Q: What does r2SCAN+rVV10 give for the etch step HBr(g) → Br (on 3 Pt) + H (on 1 Pt) (HBr breaking its H-Br bond) on pristine Pt(111) surface (lateral cell area of 1.07 nm²) (remark: not checked against measurements; no saddle was found)?
A: The ETS − EIS is 0.00 eV.

Task: estimate the r2SCAN+rVV10 result for the etch step *Ni + *OH + HBr(g) → *Ni-Br + H2O(g) (HBr turning OH into H2O; once the site has reacted with 1 HBr) on clean NiO(100) surface (lateral cell area of 1.38 nm²) (remark: no Hubbard U).
Answer: length of the Ni–Br bond formed in the reaction, in the product geometry 2.54 Å

Q: What does HSE06 hybrid DFT give for a substitutional As impurity at the Mo site in 2H-MoSe₂ [P6₃/mmc] (Δμi = 0 for all elements, relative to the elemental phases) (remark: not converged with the cell's size; a hybrid suits this metal reservoir poorly; not checked against measurements)?
A: The ΔEf(q = +1) with the Fermi energy at the VBM is 4.93 eV.

Task: estimate the r2SCAN+rVV10 result for a 5-layer WSe₂ slab with the stacking sequence AbA BcB AbA BcB AbA (sites labeled bottom to top, uppercase for anions and lowercase for cations).
Answer: interlayer spacing between layers 1 and 2 from the bottom (nearest atomic planes) 3.275 Å, interlayer spacing between layers 2 and 3 from the bottom (nearest atomic planes) 3.269 Å, interlayer spacing between layers 3 and 4 from the bottom (nearest atomic planes) 3.269 Å and interlayer spacing between layers 4 and 5 from the bottom (nearest atomic planes) 3.275 Å

Q: What does ωB97M-V//ωB97X-D3(BJ) give for the ligand-exchange pathway from VOCl₃ + Al(CH₃)₃ to VO(CH₃)Cl₂ + Al(CH₃)₂Cl in the gas phase (remark: not checked against measurements)?
A: The activation enthalpy ΔH‡ at 298 K for the singlet pathway from isolated reactants is -31.3 kJ/mol.

Task: estimate the r2SCAN-D4//ωB97X-D3(BJ) result for the gas-phase dissociative electron attachment e⁻ + InMe2(SH) → InMe(SH)⁻ + CH3 (remark: not checked against measurements).
Answer: thermochemical threshold at 0 K 0.58 eV

Q: What does r2SCAN meta-GGA give for a Zn atom (neighbours O at 1.90, 1.97, 2.03 and 2.27 Å; H at 1.85 Å; nearest metal Zn at 2.91 Å; 1.85 Å from the defect) at interstitial H (charge 0; as H on metal; nearest metals Zn at 1.7 Å, Zn at 1.9 Å, Ga at 2.9 Å, Zn at 3.6 Å and Ga at 3.7 Å) in amorphous Ga-Zn-O with Ga:Zn = 1:2 (remark: a learned potential made the glass; the structure isn't a minimum in HSE06; the isotropic part lacks core polarization; this form is never the stable one in HSE06)?
A: The isotropic ⁶⁷Zn hyperfine coupling constant is -38.9 MHz, the ⁶⁷Zn HFC tensor principal value of least magnitude is -27.5 MHz, the intermediate-magnitude principal component of the zinc-67 hyperfine interaction is -38.7 MHz and the largest-magnitude principal component of the zinc-67 hyperfine interaction is -50.5 MHz.

Task: estimate the r2SCAN meta-GGA result for Sn at the Mo/α-Al₂O₃ coincidence phase boundary, (110) plane of Mo against the Al-terminated (0001) plane of α-Al₂O₃ (solute on the most compressed Mo site, one per 0.77 nm², 11:4 cell match, 7.1° rotation, Al₂O₃ strain 2.4% and -3.9%) (remark: not checked against measurements; an idealized interface, with no sites tried inside the Al2O3; the cell's two interfaces act on each other across the thin layer).
Answer: energy of the segregated solute minus that of the solute on a substitutional site in bulk Mo 0.94 eV

Q: What does r2SCAN ΔSCF on r2SCAN+rVV10 geometries give for a Si atom (in a molecule with no bond to the surface; bonded to 2 H and 2 N) of intact adsorbed SiH2(NHtBu)2 on hydroxylated α-cristobalite SiO₂(101) (single silanols, 4.9 OH/nm²) (θ = 0.61 nm⁻²) (remark: its lab check passed, but had no case like this)?
A: The Si 2p3/2 BE (vs. E_vac of the adsorbate-free surface, one-point calibration to experiment) is 106.86 eV, the Si 2p3/2 binding energy shift relative to the substrate peak is -1.78 eV, the Si 2p3/2 BE shift from the substrate line (initial-state part only) is -1.38 eV and the screening component of the substrate-referenced silicon 2p3/2 binding-energy shift is -0.40 eV.

Task: estimate the rev-vdW-DF2//r2SCAN+rVV10 result for bis(ethylbenzene)molybdenum adsorbed on a full inhibitor layer of acetic acid (bound by AcOH + NH2* → C2H3O2* + NH3; 4.3 per nm²), less one molecule per cell, on a-Si₃N₄ slab terminated by NH₂ (4.3 nm⁻²) and NH (4.3 nm⁻²) (lateral cell area: 1.16 nm²) (remark: not checked against measurements; one patch of a glass that a learned potential made; the slab has a lower form).
Answer: adsorption energy for molecular (undissociated) adsorption, negative if favourable -0.90 eV

Task: estimate the r2SCAN meta-GGA result for the (310) surface of Cu [Fm3̄m] (15.8 Å slab model cut between planes separated by 0.56 Å, positions optimized in a (1×1) cell, copper site 0.50 Å deeper than the outermost atom).
Answer: outward displacement from the ideal bulk position -0.07 Å, lateral atomic relaxation from the bulk-truncated position 0.00 Å, net Bader charge -0.02 e and nearest-neighbour Cu-Cu distance 2.473 Å

Task: estimate the ωB97M-V/SMD//B3LYP-D4 with 12 explicit outer waters plus a DLPNO-CCSD(T) correction found without them result for the aqueous-phase ligand exchange between [SnF(OH)₃(H₂O)₂] and HF yielding [SnF₂(OH)₂(H₂O)₂] + H₂O (remark: not checked against measurements, and ωB97M-V/SMD's mean absolute error on binding constants is 1.8 log units).
Answer: log10(Keq) at T = 25 °C 6.5

Task: estimate the r2SCAN+rVV10 result for single Ag atom on freestanding 1T-HfS₂ monolayer with one S vacancy in the top S layer (adsorbed from below) (remark: this method missed its lab check).
Answer: z coordinate relative to the sheet's mid-plane -2.86 Å

Task: estimate the ωB97M-V//ωB97X-D3(BJ) result for the gas-phase dissociation TiCp(OH)3⁻ → Ti(OH)3⁻ + Cp (remark: not checked against measurements).
Answer: 0 K dissociation energy 3.32 eV

Task: estimate the r2SCAN meta-GGA result for an In atom (bonded to 5 O and 1 H; to 6 O without the defect; 2.16 Å from the defect) at an O vacancy holding one H (charge +1; as H on metal; the missing O was bonded to 2 In and 2 Zn; nearest metals Zn at 1.9 Å, In at 2.1 Å, In at 2.3 Å, Zn at 2.9 Å and Zn at 3.5 Å) in amorphous In-Zn-O with In:Zn = 1:2 (remark: not checked against measurements; a learned potential made the glass; without the cell's charged background, about 0.2 eV higher per unit of positive charge; with the core hole its sign may differ).
Answer: initial-state In 1s core-level binding energy shift relative to the In average in the defect-free film 0.36 eV and initial-state ΔBE(In 1s) vs. the same atom without the defect 0.49 eV

Q: What does ωB97M-V//r2SCAN+rVV10 give for the reaction HfCp(NMe2)3 → Hf(C5H5)(NMe2)2* + NMe2* (HfCp(NMe2)3 = (cyclopentadienyl)tris(dimethylamido)hafnium) on OH-terminated amorphous HfO₂ (6.7 OH nm⁻²) (lateral cell area: 1.19 nm²) (remark: not checked against measurements; one patch of a glass that a learned potential made; the path is probably at a poor site)?
A: The reaction energy before product desorption, relative to the separated reactants, with the surface annealed is -1.53 eV.